Computed values

Electrons as charge carriers in TiSnO4 (space group Cm) was studied in r2SCAN + SOC, where its max. power factor/τ (T = 300 K) equals 4.7 ×10¹⁰ W/(m K² s), its max. power factor/τ (T = 600 K) equals 12 ×10¹⁰ W/(m K² s) and its max. power factor/τ (T = 900 K) equals 17 ×10¹⁰ W/(m K² s).
Within DFT-r2SCAN, Ag2SeO4 (space group Fddd) is found to have an Ag phonon band center of 77 cm⁻¹, a Se phonon band center of 319 cm⁻¹ and an O phonon band center of 406 cm⁻¹.
Within r2SCAN+U and HSE06, Y3MnO7 (space group C2221) (remark: signs depend on the cell's orientation) is found to have a piezoelectric strain tensor component d14 of -0.8 pC/N, a piezoelectric strain tensor component d25 of -0.7 pC/N and a piezoelectric strain tensor component d36 of -2.1 pC/N.
Within DFT-r2SCAN, NiGe (space group P63/mmc) is found to have a dν/dP of the highest-wavenumber mode of 3.9 cm-1/GPa, a mode Grüneisen parameter γ(ω_max) of 1.87, a lowest mode gamma of vibrations at 50 cm-1 or higher of 1.87 and a bulk modulus of elasticity of 154 GPa.
Within r2SCAN+rVV10, ordered Mg0.5Cd0.5Te (space group P-4m2) (at 300 kelvin) is found to have a lattice thermal conductivity of 5.3 W/(m K), a lattice thermal conductivity κ_pure of isotopically pure material of 5.4 W/(m K), a lattice thermal conductivity κ_L for 100 nm grains of 2.7 W/(m K), a lattice component of thermal diffusivity of 4.5 mm²/s, a volumetric heat capacity at constant volume of 1.17 MJ/(m³ K) and a specific-heat-weighted anharmonic phonon linewidth in percent of frequency of 1.3.
ZrVSi2O7 (space group C2) was studied in r2SCAN+U and HSE06 (remark: signs depend on the cell's orientation), where its piezoelectric coefficient e14 equals -0.24 C m⁻², its piezoelectric coefficient e16 equals -0.07 C m⁻², its piezoelectric coefficient e21 equals 0.34 C m⁻², its piezoelectric coefficient e22 equals 0.18 C m⁻², its piezoelectric coefficient e23 equals 0.32 C m⁻² and its piezoelectric coefficient e25 equals -0.18 C m⁻².
SrCa3(CO3)4 (space group R32) was studied in DFT-r2SCAN, where its maximum electronic contribution to the Pockels coefficient equals 0.74 pm/V.
Sr2SnO(PO4)2 (space group C2/c) (at 300 K) was studied in DFT-r2SCAN, where its median mean free path Λ of thermal energy carriers equals 4.6 nm, its median group velocity of heat-carrying phonons equals 2.3 km/s and its thermal-conductivity-weighted median phonon lifetime equals 2.2 ps.
α-Pb3V2O8 (space group C2) was studied in DFT-r2SCAN (remark: signs depend on the cell's orientation), where its piezoelectric strain tensor component d34 equals -26.4 pC/N and its piezoelectric strain tensor component d36 equals 21.1 pC/N.
Free holes in β-LaSc3(BO3)4 (space group R32) was studied in r2SCAN + SOC, where its S at carrier concentration 1e+18 cm⁻³ and T = 900 K equals 722 uV/K, its S at carrier concentration 1e+19 cm⁻³ and T = 900 K equals 524 uV/K, its S at carrier concentration 1e+20 cm⁻³ and T = 900 K equals 327 uV/K and its S at carrier concentration 1e+21 cm⁻³ and T = 900 K equals 143 uV/K.
TlCdCl3 (space group Pnma) was studied in r2SCAN+rVV10, where its Cl a-axis RMS displacement at 298 K equals 0.144 angstrom, its r.m.s. amplitude of vibration of chlorine parallel to the b axis at 298 K equals 0.135 angstrom and its root-mean-square displacement of chlorine along the c axis at 298 K equals 0.141 angstrom.
Ca3GeO (space group Pnma) (at 300 K) was studied in DFT-r2SCAN, where its median mean free path Λ of thermal energy carriers equals 3.4 nm, its median group velocity of heat-carrying phonons equals 2.2 km/s and its thermal-conductivity-weighted median phonon lifetime equals 1.7 ps.
Within DFT-r2SCAN, La6Al2GeS14 (space group P3) (at 300 kelvin) is found to have a phonon thermal conductivity in the a direction inside one 100 nm grain of 1.0 W/(m K), a κ_L along b in a single 100 nm grain of 1.0 W/(m K) and a c-axis lattice thermal conductivity of a single 100 nm grain of 1.1 W/(m K).
ordered Cd0.75Zn0.25O (space group Pmn21) was studied in r2SCAN + SOC (remark: The undoped crystal's own electrons and holes change the coefficient by 10 μV/K or more up to 10¹⁸ per cm³ at 300 K, up to 10¹⁹ at 600 K and up to 10²⁰ at 900 K, and the second set's often at heavier doping and lower temperature too. Those values, of which some even have their sign reversed, hang on the gap, and on giving electrons and holes the same relaxation time. r2SCAN usually makes a gap too narrow. HSE06 gives these bands a gap of 1.29 eV), where its ratio of electrical conductivity to relaxation time at 300 K without doping equals 0.013 ×10¹⁸ per Ω m s, its ratio of electrical conductivity to relaxation time at 600 K without doping equals 0.42 ×10¹⁸ per Ω m s and its ratio of electrical conductivity to relaxation time at 900 K without doping equals 1.5 ×10¹⁸ per Ω m s.
SrSO3 (space group P21/m) was studied in DFT-r2SCAN, where its c_v at 298 K equals 0.542 J/(g K).
Electrons as charge carriers in CuRhS2 (space group R-3m) was studied in r2SCAN + SOC (remark: The undoped crystal's own electrons and holes change the coefficient by 10 μV/K or more up to 10¹⁹ per cm³ at 900 K, and the second set's often at heavier doping and lower temperature too. Those values hang on the gap, and on giving electrons and holes the same relaxation time. r2SCAN usually makes a gap too narrow. HSE06 gives these bands a gap of 1.65 eV), where its S at carrier concentration 1e+18 cm⁻³ and T = 900 K equals -402 uV/K, its S at carrier concentration 1e+19 cm⁻³ and T = 900 K equals -464 uV/K, its S at carrier concentration 1e+20 cm⁻³ and T = 900 K equals -286 uV/K and its S at carrier concentration 1e+21 cm⁻³ and T = 900 K equals -129 uV/K.
Within DFT-HSE06, electrons as charge carriers in Pr2NCl3 (space group Ibam) is found to have a max. power factor/τ (T = 300 K) of 15 ×10¹⁰ W/(m K² s), a max. power factor/τ (T = 600 K) of 35 ×10¹⁰ W/(m K² s) and a max. power factor/τ (T = 900 K) of 47 ×10¹⁰ W/(m K² s).
Within HSE06 + SOC, LaTe3 (space group Cmcm) is found to have a S_undoped(300 K) with DOS scattering of -23 uV/K, a S_undoped(600 K) with DOS scattering of -29 uV/K and a S_undoped(900 K) with DOS scattering of -33 uV/K.
Ca3Al3NbSi2O14 (space group P321) was studied in DFT-r2SCAN (remark: signs depend on the cell's orientation), where its piezoelectric strain tensor component d11 equals -3.5 pC/N and its piezoelectric strain tensor component d14 equals 7.5 pC/N.
Electrons as charge carriers in cubic KCaCl3 was studied in r2SCAN + SOC, where its S at carrier concentration 1e+18 cm⁻³ and T = 300 K equals -395 uV/K, its S at carrier concentration 1e+19 cm⁻³ and T = 300 K equals -205 uV/K and its S at carrier concentration 1e+20 cm⁻³ and T = 300 K equals -64 uV/K.
YBi(PO4)2 (space group I-4m2) was studied in DFT-r2SCAN (remark: signs depend on the cell's orientation), where its electronic EO coefficient r13^el equals 0.09 pm/V and its electronic EO coefficient r51^el equals 0.08 pm/V.
CaYRh2Zn (space group Imm2) was studied in DFT-r2SCAN, where its largest phonon frequency in the Brillouin zone equals 243 cm⁻¹, its average phonon frequency equals 135 cm⁻¹, its Debye characteristic temperature from the first moment of the phonon spectrum equals 259 K, its width of the widest forbidden frequency range between phonon bands equals 0 cm⁻¹, its vibrational zero-point energy equals 25.1 meV/atom and its c_v at 298 K equals 0.299 J/(g K).
CaLaMnNbO6 (space group Pc) was studied in r2SCAN+U and HSE06, where its single-crystal elastic constant C44 equals 84.0 GPa, its single-crystal elastic constant C55 equals 70.5 GPa, its single-crystal elastic constant C66 equals 56.0 GPa, its single-crystal elastic constant C15 equals 2.1 GPa, its single-crystal elastic constant C25 equals -5.6 GPa and its single-crystal elastic constant C35 equals 6.0 GPa.
Zn2Si2SbAs3 (space group C2) was studied in HSE06 + SOC, where its undoped electrical conductivity over relaxation time along the best-conducting direction at 900 K equals 0.0015 ×10¹⁸ per Ω m s, its undoped σ/τ along the second-best conducting axis at 900 K equals 0.0015 ×10¹⁸ per Ω m s and its smallest principal value of intrinsic σ/τ at 900 K equals 0.0013 ×10¹⁸ per Ω m s.